DFT results

formula	space group	theory	result
Cr1 S4 Se2 W2	No. 160	PBEsol+U	single-crystal elastic constant C44 7.0 GPa; single-crystal elastic constant C55 6.9 GPa; single-crystal elastic constant C66 57.7 GPa; single-crystal elastic constant C15 -0.6 GPa; single-crystal elastic constant C25 0.6 GPa; single-crystal elastic constant C35 0.0 GPa
Ca1 Ge2 O7 Zr1	No. 5	r2SCAN	single-crystal elastic constant C44 22.0 GPa; single-crystal elastic constant C55 75.3 GPa; single-crystal elastic constant C66 50.5 GPa; single-crystal elastic constant C15 -8.0 GPa; single-crystal elastic constant C25 37.5 GPa; single-crystal elastic constant C35 22.0 GPa
chalcopyrite BeSnN2	-	r2SCAN	single-crystal elastic constant C11 254 GPa; single-crystal elastic constant C12 134 GPa; single-crystal elastic constant C13 123 GPa; single-crystal elastic constant C33 257 GPa; single-crystal elastic constant C44 136 GPa; single-crystal elastic constant C66 138 GPa
GaP3O9	Cc	r2SCAN	single-crystal elastic constant C11 147 GPa; single-crystal elastic constant C12 48.0 GPa; single-crystal elastic constant C13 23.9 GPa; single-crystal elastic constant C22 158 GPa; single-crystal elastic constant C23 42.2 GPa; single-crystal elastic constant C33 112 GPa
Cu1 Ga1 S1 Se1	No. 24	r2SCAN	single-crystal elastic constant C11 105 GPa; single-crystal elastic constant C12 62.9 GPa; single-crystal elastic constant C13 62.4 GPa; single-crystal elastic constant C22 106 GPa; single-crystal elastic constant C23 63.4 GPa; single-crystal elastic constant C33 108 GPa
KF·2H2O	No. 26	r2SCAN+rVV10 and r2SCAN	single-crystal elastic constant C11 39.0 GPa; single-crystal elastic constant C12 22.1 GPa; single-crystal elastic constant C13 18.5 GPa; single-crystal elastic constant C22 33.6 GPa; single-crystal elastic constant C23 23.6 GPa; single-crystal elastic constant C33 36.1 GPa
Cd1 S2 Zn1	No. 122	r2SCAN	single-crystal elastic constant C11 90.3 GPa; single-crystal elastic constant C12 59.9 GPa; single-crystal elastic constant C13 59.4 GPa; single-crystal elastic constant C33 84.6 GPa; single-crystal elastic constant C44 35.9 GPa; single-crystal elastic constant C66 35.2 GPa
Mg1 Mn5 O8	No. 119	r2SCAN+U and HSE06	single-crystal elastic constant C11 287 GPa; single-crystal elastic constant C12 79.1 GPa; single-crystal elastic constant C13 105 GPa; single-crystal elastic constant C33 170 GPa; single-crystal elastic constant C44 60.7 GPa; single-crystal elastic constant C66 26.4 GPa
K2UF6	P-62m	r2SCAN+U and HSE06	single-crystal elastic constant C11 79.2 GPa; single-crystal elastic constant C12 39.2 GPa; single-crystal elastic constant C13 26.1 GPa; single-crystal elastic constant C33 138 GPa; single-crystal elastic constant C44 18.8 GPa
Al4 Cu1 Ga1 Se8	No. 111	r2SCAN	single-crystal elastic constant C11 70.2 GPa; single-crystal elastic constant C12 41.3 GPa; single-crystal elastic constant C13 30.8 GPa; single-crystal elastic constant C33 65.0 GPa; single-crystal elastic constant C44 32.4 GPa; single-crystal elastic constant C66 46.1 GPa
Ag2 Hg1 S2 Se2 Si1	No. 42	r2SCAN	single-crystal elastic constant C11 69.1 GPa; single-crystal elastic constant C12 36.2 GPa; single-crystal elastic constant C13 47.7 GPa; single-crystal elastic constant C22 98.6 GPa; single-crystal elastic constant C23 51.9 GPa; single-crystal elastic constant C33 71.8 GPa
La3FeGaS7	P63	r2SCAN and HSE06	single-crystal elastic constant C11 101 GPa; single-crystal elastic constant C12 43.3 GPa; single-crystal elastic constant C13 47.7 GPa; single-crystal elastic constant C33 65.5 GPa; single-crystal elastic constant C44 33.3 GPa
TiV3O9	Cc	r2SCAN+U and HSE06	single-crystal elastic constant C44 19.3 GPa; single-crystal elastic constant C55 41.5 GPa; single-crystal elastic constant C66 40.3 GPa; single-crystal elastic constant C15 -8.3 GPa; single-crystal elastic constant C25 5.0 GPa; single-crystal elastic constant C35 10.9 GPa
Bi1 In1 Se2	No. 160	r2SCAN+rVV10 and r2SCAN	single-crystal elastic constant C11 56.3 GPa; single-crystal elastic constant C12 24.7 GPa; single-crystal elastic constant C13 18.6 GPa; single-crystal elastic constant C33 37.8 GPa; single-crystal elastic constant C44 12.3 GPa; single-crystal elastic constant C14 -1.9 GPa
Bi6 Co1 O16 S2	No. 5	r2SCAN+U and HSE06	single-crystal elastic constant C44 28.5 GPa; single-crystal elastic constant C55 35.7 GPa; single-crystal elastic constant C66 19.2 GPa; single-crystal elastic constant C15 3.0 GPa; single-crystal elastic constant C25 -2.7 GPa; single-crystal elastic constant C35 -1.8 GPa
La3BeCrS7	P63	r2SCAN and HSE06	single-crystal elastic constant C11 108 GPa; single-crystal elastic constant C12 35.0 GPa; single-crystal elastic constant C13 41.8 GPa; single-crystal elastic constant C33 81.8 GPa; single-crystal elastic constant C44 34.7 GPa
wurtzite-kesterite Ag2ZnSiS4	-	r2SCAN	single-crystal elastic constant C46 -0.7 GPa
B1 N4 P1 Si1	No. 146	r2SCAN	single-crystal elastic constant C15 2.2 GPa
γ-ZrP (Zr(H2PO4)(PO4)·2H2O)	-	r2SCAN+rVV10 and r2SCAN	single-crystal elastic constant C11 89.0 GPa; single-crystal elastic constant C12 8.3 GPa; single-crystal elastic constant C13 12.2 GPa; single-crystal elastic constant C22 149 GPa; single-crystal elastic constant C23 7.6 GPa; single-crystal elastic constant C33 30.6 GPa
ZnSnSbP	Cc	r2SCAN+rVV10 and r2SCAN	single-crystal elastic constant C11 113 GPa; single-crystal elastic constant C12 25.3 GPa; single-crystal elastic constant C13 46.3 GPa; single-crystal elastic constant C22 113 GPa; single-crystal elastic constant C23 46.4 GPa; single-crystal elastic constant C33 92.2 GPa
α-lead(II) orthovanadate	-	r2SCAN	single-crystal elastic constant C11 81.4 GPa; single-crystal elastic constant C12 20.9 GPa; single-crystal elastic constant C13 20.7 GPa; single-crystal elastic constant C22 52.1 GPa; single-crystal elastic constant C23 24.0 GPa; single-crystal elastic constant C33 88.8 GPa
Na1 P1 Sn1	No. 186	r2SCAN+rVV10 and r2SCAN	single-crystal elastic constant C11 90.3 GPa; single-crystal elastic constant C12 21.1 GPa; single-crystal elastic constant C13 17.2 GPa; single-crystal elastic constant C33 46.5 GPa; single-crystal elastic constant C44 15.7 GPa
Al1 B12 C2	No. 8	r2SCAN and HSE06	single-crystal elastic constant C46 31.3 GPa
gallium sesquitelluride (Ga2Te3)	No. 44	r2SCAN+rVV10 and r2SCAN	single-crystal elastic constant C11 77.3 GPa; single-crystal elastic constant C12 6.2 GPa; single-crystal elastic constant C13 18.2 GPa; single-crystal elastic constant C22 65.0 GPa; single-crystal elastic constant C23 19.4 GPa; single-crystal elastic constant C33 43.7 GPa